Computed values

r²SCAN run on wurtzite gallium(III) nitride, Sc–Be complex (Sc_Ga–Beᵢ), charge +2, Cs symmetry, local vibrational mode: the 6th highest of 7, in a phonon gap finished: kinetic energy distribution (KED) fraction for the Be atom in the defect = 0.27, fraction of the mode's kinetic energy on one N atom 1.63 Å from the defect Be atom = 0.21, fraction of the mode's kinetic energy on one N atom 1.68 Å from the defect Be atom = 0.14, fraction of the mode's kinetic energy on one N atom 1.67 Å from the defect Be atom = 0.12, kinetic energy distribution (KED) fraction for one gallium atom 2.24 Å from the defect's beryllium = 0.08, polar angle θ of the displacement relative to c (defect Be) = 27 degrees
r²SCAN run on zinc-blende indium(III) phosphide, Si substituting for P, charge -1, Td symmetry, local vibrational mode: the only one, 3-fold degenerate finished: kinetic energy distribution (KED) fraction for the Si atom in the defect = 0.71, KE(In)/KE(mode) for In at 2.53 Å from defect Si (maximum over 4 such atoms) = 0.03, fractional contribution to the mode's kinetic energy from the 2nd largest contributor of 4 indium atoms 2.53 Å from the defect's silicon = 0.03, fractional contribution to the mode's kinetic energy from the 3rd largest contributor of 4 indium atoms 2.53 Å from the defect's silicon = 0.03, mode kinetic energy fraction on the 4th largest contributor of the 4 In neighbours 2.53 Å from the defect's Si = 0.03
r²SCAN run on periclase (magnesia), B–B complex (B_Mg–B_Mg), charge +2, Ci symmetry, local vibrational mode: the 5th highest of 8, mostly of atoms other than the defect's B and B finished: fractional contribution to the mode's kinetic energy from the larger contributor of 2 oxygen atoms 1.42 Å from the defect's boron = 0.16, fractional contribution to the mode's kinetic energy from the larger contributor of 2 oxygen atoms 1.41 Å from the defect's boron = 0.16, fraction of the mode's kinetic energy on an O atom 1.42 Å from the defect's B (smaller fraction of 2 such atoms) = 0.16, fraction of the mode's kinetic energy on an O atom 1.41 Å from the defect's B (smaller fraction of 2 such atoms) = 0.15, fractional contribution to the mode's kinetic energy from the larger contributor of 2 oxygen atoms 1.38 Å from the defect's boron = 0.15, fraction of the mode's kinetic energy on an O atom 1.38 Å from the defect's B (smaller fraction of 2 such atoms) = 0.15
r²SCAN run on wurtzite zinc(II) oxide, Al–Na complex (Al_Zn–Na_Zn), charge 0, C1 symmetry, local vibrational mode: the highest of 7, mainly a stretch of O-Al finished: fraction of the mode's kinetic energy on one O atom 1.75 Å from the defect Al atom = 0.60, kinetic energy distribution (KED) fraction for the Al atom in the defect = 0.36, polar angle θ of the displacement relative to c (defect Al) = 69 degrees
r²SCAN run on 4H-silicon carbide (No. 186), defect pair of Mg substituting for Si and vanadium substituting for Si, 4H polytype, charge -2, C1 symmetry, local vibrational mode: the highest of 4, mostly of atoms other than the defect's Mg, in a phonon gap finished: kinetic energy distribution (KED) fraction for one carbon atom 2.09 Å from the defect's magnesium = 0.33, kinetic energy distribution (KED) fraction for one carbon atom 2.08 Å from the defect's magnesium = 0.19, kinetic energy distribution (KED) fraction for the Mg atom in the defect = 0.03
r²SCAN run on C (Fd-3m), N on C's site next to interstitial H, charge +1, C3v symmetry, local vibrational mode: the only one, mainly a stretch of N-H finished: kinetic energy distribution (KED) fraction for the H atom in the defect = 0.97, angle between ⟨111⟩ and the displacement of the defect H atom = 0 degrees
r²SCAN run on zinc-blende gallium(III) arsenide, interstitial Li, charge +1, Td symmetry, local vibrational mode: the only one, 3-fold degenerate finished: kinetic energy distribution (KED) fraction for the Li atom in the defect = 0.86, KE(As)/KE(mode) for As at 2.50 Å from defect Li (maximum over 4 such atoms) = 0.02, fractional contribution to the mode's kinetic energy from the 2nd largest contributor of 4 arsenic atoms 2.50 Å from the defect's lithium = 0.02, fractional contribution to the mode's kinetic energy from the 3rd largest contributor of 4 arsenic atoms 2.50 Å from the defect's lithium = 0.02, mode kinetic energy fraction on the 4th largest contributor of the 4 As neighbours 2.50 Å from the defect's Li = 0.02
r²SCAN run on hexagonal boron nitride, C–vacancy complex (C_B–V_B), at the measured lattice, charge 0, Cs symmetry, local vibrational mode: the only one, mainly a stretch of N-C (remark: may lie within the host's longitudinal optical band) finished: kinetic energy distribution (KED) fraction for the C atom in the defect = 0.38, fraction of the mode's kinetic energy on one N atom 1.30 Å from the defect C atom = 0.23, kinetic energy fraction of the mode localized on a B atom near the defect = 0.07, kinetic energy fraction of the mode localized on a N atom near the defect = 0.03, fraction of the mode's kinetic energy on one N atom 1.40 Å from the defect C atom = 0.02, polar angle θ of the displacement relative to c (defect C) = 90 degrees